Q: What does r2SCAN+rVV10 give for a free-standing (001) film of 8 cation layers cut from polar orthorhombic (Pca21) ZrO2 (polar axis c, 1×2 cell, with 1 × (O²⁻ added on the positive face and O²⁻ taken off on the negative face) per 53 Å² cell) (remark: not checked against measurements)?
A: The change from the bulk in the spacing between cation layers 1 and 2 (counted from the polarization's positive face) is 0.5 %, the change from the bulk in the spacing between cation layers 2 and 3 (counted from the polarization's positive face) is -0.8 %, the change from the bulk in the spacing between cation layers 3 and 4 (counted from the polarization's positive face) is -1.1 %, the change from the bulk in the spacing between cation layers 4 and 5 (counted from the polarization's positive face) is -0.2 %, the change from the bulk in the spacing between cation layers 5 and 6 (counted from the polarization's positive face) is -0.2 % and the change from the bulk in the spacing between cation layers 6 and 7 (counted from the polarization's positive face) is 0.6 %.

Q: What does r2SCAN+rVV10 give for an unsupported 5-cation-layer HfO2 (101) slab cleaved from the monoclinic P21/c phase (before adsorption) (remark: this method missed its lab check)?
A: The change from the bulk in the spacing between cation layers 1 and 2 (counted from the face with the higher vacuum level) is -19.9 %, the change from the bulk in the spacing between cation layers 2 and 3 (counted from the face with the higher vacuum level) is 11.3 %, the change from the bulk in the spacing between cation layers 3 and 4 (counted from the face with the higher vacuum level) is 22.7 % and the change from the bulk in the spacing between cation layers 4 and 5 (counted from the face with the higher vacuum level) is -32.4 %.

Q: What does r2SCAN+rVV10 give for a freestanding (100)-oriented antipolar Pbca Hf0.5Zr0.5O2 thin film with a thickness of 6 cation layers (orientation referred to a 10.0 Å × 5.2 Å × 5.1 Å cell, cation planes alternately Hf and Zr, 2 surface O replaced 1:1 with NH per 27 Å² on each face) (remark: not checked against measurements)?
A: The change from the bulk in the spacing between cation layers 1 and 2 (counted from the surface, mean of both faces) is -5.5 %, the change from the bulk in the spacing between cation layers 2 and 3 (counted from the surface, mean of both faces) is -0.3 % and the change from the bulk in the spacing between cation layers 3 and 4 (counted from the surface, mean of both faces) is -0.2 %.